Simulation summary

Compound, System, Method, Remark, ⁷⁵As isotropic hfcc [MHz], "b(⁷⁵As) (anisotropic hf term, A∥ = a + 2b) [MHz]"
zincblende GaAs, "Pt on the Ga site (Pt_Ga), charge +1, spin 1, about Cs symmetry, nucleus: As with 1 Pt at 2.44 Å and 3 Ga at 2.47 to 2.48 Å, 2.44 Å from the atom with the most spin", r2SCAN on HSE06 geometries, the ground state is unsure; sensitive to the k-mesh; the isotropic part lacks core polarization; in a test radical the isotropic part was over 25% off the all-electron value, 107, 34.4